DFT results

CaIn2SnO6 [R3], under 6 GPa; HISS; calculated electronic band gap: 4.7 eV
LiIrBi2O6 [R3], -2.4% biaxial strain in the (11-20) plane; r2SCAN; cell volume per atom: 12 Å^3/atom
SrAgO2 [P4/mmm]; r2SCAN; bulk modulus B0: 106 GPa
TiRuWN3 [P-6]; r2SCAN; cell volume per atom: 10 Å^3/atom
Ti6Ru2ZnCd3 [I4mm]; r2SCAN-L; DOS within ~0.4 eV of EF: 0.853 states/eV per atom
ScTaMo4 [F-43m]; PET-MAD-S 1.6 (machine-learned potential); cell volume per atom: 17 Å^3/atom
CsZnBiF6 [P312]; LDA; E_f: -2.5 eV/atom
PdIn [Pm-3m], +0.8% uniaxial strain along [110]; WC; DOS within ~0.2 eV of EF: 0.366 states/eV per atom; avg. Fermi velocity vF: 9.606 10⁵ m/s
La2InCuSi2 [P-6m2]; r2SCAN; DOS within ~0.2 eV of EF: 0.559 states/eV per atom; direction-averaged Drude plasma frequency: 3.169 eV; basal-plane Drude plasma energy ħω_p: 3.808 eV; orientationally averaged ρλ figure of merit: 21.44 10⁻¹⁶ Ω m²; ρλ figure of merit for basal-plane transport: 15.29 10⁻¹⁶ Ω m²
Ta3VW4 [P4/mmm]; PET-OMAD-S (machine-learned potential); Voigt–Reuss–Hill shear modulus: 61.86 GPa; isotropic Young's modulus in the Voigt–Reuss–Hill (VRH) scheme: 170.6 GPa; C11: 329.4 GPa; C12: 188.4 GPa; C13: 186.8 GPa; C33: 327.8 GPa
NaGeP [P6_3mc]; HSE06 (remark: doubtful: it includes the strain energy of another functional's geometry); E_f: -0.3 eV/atom
AgHg2LuSe2S2 [Cm]; PET-MAD-S 1.6 (machine-learned potential); E_f: -0.7 eV/atom
RhPt3 [Pm-3m]; WC (remark: doubtful); avg. Fermi velocity vF: 3.129 10⁵ m/s
HfIrAl [F-43m]; r2SCAN (remark: without LO-TO splitting); maximum zone-center phonon frequency (no LO-TO splitting): 248 cm-1
TaNb3Se2 [P4mm], -1.5% biaxial strain in the (001) plane; HSE12s+SOC; DOS within ~0.2 eV of EF: 0.536 states/eV per atom
BaCaZnAg [Amm2]; PBEsol; Poisson's ratio from the Hill-averaged bulk and shear moduli: 0.319; longitudinal wave velocity of the polycrystalline aggregate: 2.929 km/s; aggregate shear-wave velocity VS: 1.511 km/s; θD from the mean sound velocity: 162.1 K
VRhSb [F-43m], under 2.5 GPa; r2SCAN+SOC; DOS within ~0.2 eV of EF: 0.694 states/eV per atom; max. atomic spin moment ms: 1.250 μ_B; largest absolute orbital contribution to an atom's magnetic moment: 0.021 μ_B
IrAl3 [Cmcm]; r2SCAN+SOC; cell volume per atom: 15 Å^3/atom
Hf2Ta3NbC6 [P-3m1]; PBEsol; cell volume per atom: 11 Å^3/atom
LaAg4In [F-43m]; HSE06; calculated electronic band gap: 0.2 eV
Mg4InGaP2N8 [Pm]; r2SCAN; cell volume per atom: 11 Å^3/atom
Ga2AlPSb2 [P3m1]; HISS; C44: 37.17 GPa; Poisson's ratio from the Hill-averaged bulk and shear moduli: 0.242; empirically predicted hardness HV: 6.328 GPa; longitudinal wave velocity of the polycrystalline aggregate: 5.089 km/s; aggregate shear-wave velocity VS: 2.970 km/s; θD from the mean sound velocity: 332.4 K
Pb4MgS5 [R-3m], under 1 GPa; PET-MAD-S 1.6 (machine-learned potential); cell volume per atom: 24 Å^3/atom
Nb3V2Zn [Cmmm]; PET-OMAD-S (machine-learned potential); cell volume per atom: 15 Å^3/atom